First-principles data

Crystal	Space group	System	Functional	Result
Y3Cu3Sb4	P1	no spin	r2SCAN+rVV10	density 6.93 g/cm³; cohesive energy 4.28 eV/atom; states at Fermi level 0.092 per eV per atom
tetragonal Ag1 Cd1 Cu1 Se4 Sn1	I-4	-	r2SCAN	magnetic moment 0.0 μB/atom
Ba2CaMoO6	Fm-3m	-	HSE06	theoretical band gap 3.5 eV
Hg2Cd2ZnTe5	C2	-	r2SCAN	magnetic moment 0.0 μB/atom